DFT results

PBE+D3(BJ) gives I replacing S (site 1 of 2) in In₃GaSe₂S₂ (P3m1) (25% I-doped) an average distance from the dopant site to its 3 nearest neighbors of 3.086 Å and a change in average atomic volume of 2.374 %.
GGA-PBE gives Si replacing N (site 1 of 2) in Ti₄N₄SO (Cm) (1-in-12 replacement) an average distance from the dopant site to its 3 nearest neighbors of 2.235 Å and a change in average atomic volume of -9.039 %.
PBE+D3(BJ) predicts that Cl substituting for Se (site 2 of 3) in W2SSe3 (P3m1) (1 in 12) (remark: doubtful: the cell may not be fully relaxed) has an average distance from the dopant site to its 3 nearest neighbors of 2.525 Å.
GGA-PBE predicts that W replacing Nb in rhombohedral potassium niobate (14.3% W-doped) (remark: doubtful) has an average distance from the dopant site to its 3 nearest neighbors of 1.937 Å.
PBE+D3(BJ) gives I substituting for Te in MoSTe (P-3m1) (under -0.8% of biaxial strain in the (0001) plane (on the ordered crystal's own axes), 12.5% I) (remark: doubtful) an average distance from the dopant site to its 3 nearest neighbors of 2.777 Å.
GGA-PBEsol gives P replacing O (next to 3 Ga) in In₂GaAlO₆ (P6̄m2) (16.7% P-doped) an average distance from the dopant site to its 3 nearest neighbors of 2.058 Å and a change in average atomic volume of 15.77 %.
GGA-PBE predicts that Cl replacing O (site 3 of 10) in Ta₃VO₁₀ (Pm) (5% Cl-doped) has an average distance from the dopant site to its 3 nearest neighbors of 2.584 Å and a change in average atomic volume of 2.799 %.
rev-vdW-DF2 gives P substituting for Se in GeSe2 (P-3m1) (25% P) (remark: doubtful) an average distance from the dopant site to its 3 nearest neighbors of 2.457 Å and a change in average atomic volume of -2.895 %.
r²SCAN gives P replacing Se in a sheet of NbSSe (8.33% P-doped) an average distance from the dopant site to its 3 nearest neighbors of 2.455 Å.
GGA-PBEsol gives F replacing S (next to 3 Cu) in K₂CuTiS₄ (P6̄m2) (1-in-16 replacement) an average distance from the dopant site to its 3 nearest neighbors of 3.074 Å and a change in average atomic volume of 1.092 %.
r²SCAN predicts that a substitutional P atom in a sheet of carbon (2.08% P-doped) has an average distance from the dopant site to its 3 nearest neighbors of 1.713 Å and a ΔA_atom/A_atom of 0.934 %.
rev-vdW-DF2 predicts that Sb replacing Te in 2H-tungsten ditelluride (1-in-16 replacement) (remark: doubtful) has an average distance from the dopant site to its 3 nearest neighbors of 2.751 Å.
GGA-PBEsol predicts that N substituting for O (next to 1 Ti and 2 V) in HfTiV2O8 (Immm) (12.5% N) (remark: doubtful) has an average distance from the dopant site to its 3 nearest neighbors of 2.028 Å.
GGA-PBE gives W replacing I in α-lithium iodate (1-in-6 replacement) an average distance from the dopant site to its 3 nearest neighbors of 1.806 Å and a change in average atomic volume of 1.916 %.
GGA-PBEsol predicts that Ag replacing Na in RbNaH₂O₂ (Pm) (1-in-6 replacement) has an average distance from the dopant site to its 3 nearest neighbors of 2.158 Å and a change in average atomic volume of -5.211 %.
r²SCAN gives O replacing N (3-fold site) in GaB₂N₃ (Imm2) (1-in-15 replacement) (remark: doubtful: the result may have an error that comes from the set-up or the analysis) an average distance from the dopant site to its 3 nearest neighbors of 1.683 Å.
rev-vdW-DF2 predicts that P substituting for Se in TaMoSe2Te2 (P-6m2) (25% P) (remark: doubtful: the cells may differ in a second way, such as a distortion that only some of them made, so their differences needn't come from the stated change) has an average distance from the dopant site to its 3 nearest neighbors of 2.436 Å and a change in average atomic volume of -3.244 %.
rev-vdW-DF2 gives As substituting for Te in MoSeTe (P-6m2) (under +1% of biaxial strain in the (0001) plane, 25% As) an average distance from the dopant site to its 3 nearest neighbors of 2.513 Å and a change in average atomic volume of -3.265 %.
r2SCAN+D3(BJ) predicts that P replacing S (site 1 of 4) in NbWS₂Se₂ (Pm) (25% P-doped) (remark: doubtful: the cells may differ in a second way, such as a distortion that only some of them made, so their differences needn't come from the stated change) has an average distance from the dopant site to its 3 nearest neighbors of 2.428 Å and a change in average atomic volume of -2.652 %.
GGA-PBEsol predicts that Br substituting for Te in PdTe2 (P-3m1) (under +0.8% of biaxial strain in the (0001) plane, 1 in 18) (remark: doubtful) has an average distance from the dopant site to its 3 nearest neighbors of 2.738 Å.
LDA predicts that As substituting for O (3-fold site) in ZrGeO4 (F222) (under +1.5% of biaxial strain in the (110) plane (on the ordered crystal's own axes), 1 in 20) has an average distance from the dopant site to its 3 nearest neighbors of 2.560 Å and a change in average atomic volume of 5.252 %.
GGA-PBEsol gives Ba replacing Sr in Sr₆GaN₅ (P6₃/mcm) (1-in-12 replacement) (remark: doubtful) an average distance from the dopant site to its 3 nearest neighbors of 2.660 Å.
r²SCAN predicts that P replacing Si (3-fold site) in Si₂CGe (P3m1) (1-in-18 replacement) (remark: doubtful: a label or description may not fit the structure that was computed) has an average distance from the dopant site to its 3 nearest neighbors of 2.361 Å.
PBE+D3(BJ) gives Br replacing Se (site 1 of 2) in InGa₃Se₂S₂ (P3m1) (25% Br-doped) an average distance from the dopant site to its 3 nearest neighbors of 2.760 Å and a change in average atomic volume of 0.424 %.
r²SCAN predicts that Si replacing Ga (3-fold site) in Ga₃Al₃N₃As₂P (P31m) (1-in-9 replacement) has an average distance from the dopant site to its 3 nearest neighbors of 1.779 Å and a change in average atomic volume of 5.855 %.
r²SCAN gives Cl replacing B in AlB2-type zirconium diboride (1-in-16 replacement) an average distance from the dopant site to its 3 nearest neighbors of 2.618 Å and a change in average atomic volume of 7.223 %.
PBE+D3(BJ) predicts that Se replacing Te in tantalum ditelluride (P6₃/mmc) (1-in-16 replacement) has an average distance from the dopant site to its 3 nearest neighbors of 2.584 Å.
GGA-PBE predicts that Cd replacing Sb in Ag₃SbSe₃ (R3c) (1-in-4 replacement) has an average distance from the dopant site to its 3 nearest neighbors of 2.605 Å and a change in average atomic volume of 1.410 %.
rev-vdW-DF2 gives As substituting for Te (next to 3 Nb) in NbHfTe4 (P-6m2) (25% As) an average distance from the dopant site to its 3 nearest neighbors of 2.586 Å.